Simulation summary

According to HISS, nitrogen-site silicon in alpha-GaN (net spin 1 μB at charge 0 and 0 μB at charge -1) (remark: such values missed their lab check) has a vertical optical emission energy, conduction band to defect, charge 0 before capture of 1.33 eV, a vertical excitation energy from the defect level to the CBM, initial charge state -1 of 2.54 eV, a vertical emission energy for radiative capture of a hole by the defect in charge state -1 of 1.52 eV and an E_abs for hole photoemission to the valence band from q = 0 (vertical) of 2.73 eV.